Compound & Symmetry & Case & Functional & Remark & Result \\
\hline
transfer of CH$_2$CHCH$_2$ from adsorbed Co(CH$_2$CHCH$_2$) to the Co(0001) surface, leaving a Co adatom & - & - & harmonic transition-state theory on optB88-vdW//rev-vdW-DF2 & the same calculation in rev-vdW-DF2 missed its lab check on barriers; no saddle, as the path falls straight to the products & log10 of the forward rate constant in s⁻¹ at 200 °C 9.0; log10 of the forward rate constant in s⁻¹ at 300 °C 9.5; log10 of the forward rate constant in s⁻¹ at 400 °C 9.9; log10 of the reverse rate coefficient in s⁻¹ per surface site at 300 °C, for unit coverages of the reacting species 8.6 \\
Hf vacancy on Al-terminated D022 Al3Hf(112) & - & surface atoms repositioned to the most stable arrangement identified in the cell of the ideal termination & r²SCAN & not checked against measurements; may not be converged with the cell's size; an unusually large prefactor, for which the harmonic approximation is untested & Vineyard pre-exponential factor of the jump rate along [11$\bar{1}$] 3600 THz \\
gaseous CuI⁻ & - & doublet, anion of: copper monoiodide & ωB97X-D3(BJ) & - & zero-point energy 0.012 eV; ω$_{harm}$ 188 1/cm \\
capacitor at V = 0 (film: wurtzite Al$_{0.67}$Sc$_{0.33}$N (0001), both electrodes: TiN (111) with Ti termination) & - & 8 cation planes thick, ordered alloy with zigzag chains of the rarer cation, rock-salt TiN strained to fit the film, abrupt single-domain model, with 1 N added for each outermost cation at its top interface, polarized toward the top interface & TASK on r2SCAN+rVV10 geometries & not checked against measurements; the electrode is strained by up to 5.6% & change in electron barrier height at the top interface relative to the stoichiometric interface 0.34 eV \\
dissociative ionization of gas-phase WH$_2$Cl$_2$ by electron impact to give WHCl$_2$⁺ + H + 2e⁻ & - & - & r2SCAN-D4//ωB97X-D3(BJ) & not checked against measurements & thermodynamic threshold energy at 0 K 10.97 eV \\
beta-gallia & - & hydrogen interstitial, charge +1, Cs symmetry, atom: the defect's H, with 1 O as neighbours & r²SCAN & - & highest local vibrational mode (LVM) frequency with only this atom allowed to move 1946 1/cm; middle principal Einstein frequency of the atom with the rest of the lattice held fixed 1373 1/cm; lowest principal Einstein frequency of the atom with the rest of the lattice held fixed 1346 1/cm \\
Ag & Fm-3m & free-standing 1.55 nm diameter [100] nanowire, 45 atoms per repeat, 300 K, current along the wire & r²SCAN & not checked against measurements & ballistic conductance at E − E$_F$ = -0.2 eV 16.2 G₀; ballistic conductance at E − E$_F$ = -0.1 eV 17.1 G₀; ballistic conductance at E − E$_F$ = +0.1 eV 19.5 G₀; ballistic conductance at E − E$_F$ = +0.2 eV 16.4 G₀ \\
a-InZnO (In:Zn = 1:5) & - & O atom (neighbours Zn at 1.95 Å (which has 4 O), Zn at 2.03 Å (4 O), Zn at 2.07 Å (4 O), In at 2.14 Å (4 O); 2.54 Å from the defect) at an O vacancy holding one H (charge +1; as H on metal; the missing O was bonded to 1 In and 4 Zn; nearest metals Zn at 1.8 Å, Zn at 2.2 Å, In at 2.2 Å, Zn at 2.6 Å and Zn at 2.7 Å) & LAK on r2SCAN geometries & such values missed their lab check; a learned potential made the glass; the sign means little, as η is near 1 & oxygen-17 quadrupolar coupling C_Q 1.13 MHz; η$_Q$ 0.99 \\